formula & space group & case & theory & remark & result \\
\hline
H$_{8}$W$_{3}$ & Cmmm, no. 65 & - & GGA-PBE & - & density of states within about 0.4 eV of the Fermi energy 0.359 states/eV per atom \\
Al6C5 & C2/m & - & LAK & - & density of states within about 0.4 eV of the Fermi energy 0.331 states/eV per atom \\
C$_{6}$HfNbTa$_{3}$Zr & Cm, no. 8 & +2.25% uniaxial strain along [001] & LDA & - & density of states within about 0.4 eV of the Fermi energy 0.308 states/eV per atom \\
CHg$_{2}$Sr$_{2}$Te & P$\bar{6}$, no. 174 & at 1.5 GPa & PBE+D4 & - & density of states within about 0.4 eV of the Fermi energy 0.293 states/eV per atom \\
MoCoAl10 & R-3 & -1.5% uniaxial strain along [1-100] & GGA-PBE & - & density of states within about 0.4 eV of the Fermi energy 0.451 states/eV per atom \\
LiO$_{5}$TiW & Amm2, no. 38 & +1.5% uniaxial strain along [001], other dimensions held & GGA-PBE & doubtful & density of states within about 0.4 eV of the Fermi energy 0.298 states/eV per atom \\
Co$_{4}$Fe$_{3}$Ni$_{2}$Si$_{3}$ & P$\bar{3}$m1, no. 164 & +2% biaxial strain in the (0001) plane & optB88-vdW & - & density of states within about 0.4 eV of the Fermi energy 0.947 states/eV per atom; spin polarisation near the Fermi level -52.82 %; largest atomic spin magnetic moment 2.750 μB \\
Nb$_{3}$O$_{8}$Ta & C222, no. 21 & at 16 GPa & GGA-PBEsol & doubtful: the average over energy may be far from the value at the Fermi level itself, and can even change the other way & density of states within about 0.4 eV of the Fermi energy 0.185 states/eV per atom \\
C$_{2}$Ge$_{4}$PbSi$_{5}$ & Cm, no. 8 & +0.5% biaxial strain in the (001) plane & LDA & - & density of states within about 0.4 eV of the Fermi energy 0.114 states/eV per atom \\
PdS$_{2}$ & Pbca, no. 61 & -3% uniaxial strain along [001] & PBE+D3(BJ) & - & density of states within about 0.4 eV of the Fermi energy 0.253 states/eV per atom \\
IrPdSi$_{2}$ & Pmm2, no. 25 & - & GGA-PBE & - & density of states within about 0.4 eV of the Fermi energy 0.308 states/eV per atom \\
Hf$_{3}$NbO$_{8}$ & Amm2, no. 38 & +1.5% biaxial strain in the (001) plane & GGA-PBE & doubtful & density of states within about 0.4 eV of the Fermi energy 0.299 states/eV per atom \\